* RbIrSn2 [Cmcm]: phonons alone in r2SCAN, at 300 K r2SCAN electron mean free path at room temperature 4.1 nm
* TiMo2AlC2 (titanium molybdenum aluminum carbide) [No. 194]: phonons alone in r2SCAN, at 300 K r2SCAN electron mean free path at room temperature 3.3 nm
* ThB2 (thorium boride) [No. 191]: phonons alone in r2SCAN, at 300 K r2SCAN electron mean free path at room temperature 13.3 nm
* BaPd2As2 [P4/mmm]: phonons alone in r2SCAN, at 300 K r2SCAN electron mean free path at room temperature 9.1 nm